Formula; Space group; System; Method; Remark; Result
gaseous AlCl2(OH); -; name: dichloro(hydroxo)aluminium; B2GP-PLYP-D3(BJ)//ωB97X-D3(BJ); not checked against measurements; "vertical ionisation energy (VIE) 11.93 eV; adiabatic ionisation energy 11.19 eV; adiabatic electron affinity (EA_a) 0.87 eV; vertical detachment energy of the anion 2.20 eV"
4H-SiC; P63mc; Cr on Si's site, 4H polytype, hexagonal (h) Si site, neutral, 2 unpaired electrons, averaged over directions; PBEsol (partly with r²SCAN force constants) + T-matrix and Boltzmann transport; "the same calculation in r2SCAN missed its lab check; leaves out scattering by the defect's spin or reorientation; from a small supercell, whose images affect the defect strongly"; "phononic thermal conductivity at 300 K with 1 × 10¹⁷ defects per cubic centimeter 425 W/mK; phonon heat conductivity for 1 × 10¹⁸ defects per cubic centimetre at 300 K 418 W/mK; κL at 300 K with 1 × 10¹⁹ defects/cm³ 371 W/mK; κ_latt(300 K) at a defect concentration of 1×10²⁰ cm⁻³ 235 W/mK; κ_lat(300 K) at a defect concentration of 1×10²¹ cm⁻³ 109 W/mK"